DFT results

Compound, Space group, Case, Theory, Remark, Result
LiMnO4·3H2O, P63mc, p-type carriers, r2SCAN + spin-orbit coupling, "The holes are so heavy that they may hop rather than move in bands, which the calculation assumes", maximum S²σ/τ at 300 K 14 ×10¹⁰ W/(m K² s); maximum S²σ/τ at 600 K 17 ×10¹⁰ W/(m K² s); maximum S²σ/τ at 900 K 16 ×10¹⁰ W/(m K² s)
Ca3P3N7, P2/c, p-type carriers, r2SCAN + spin-orbit coupling, -, thermopower at 900 K for a doping level of 1e+18 cm⁻³ 758 μV/K; thermopower at 900 K for a doping level of 1e+19 cm⁻³ 559 μV/K; thermopower at 900 K for a doping level of 1e+20 cm⁻³ 361 μV/K; thermopower at 900 K for a doping level of 1e+21 cm⁻³ 164 μV/K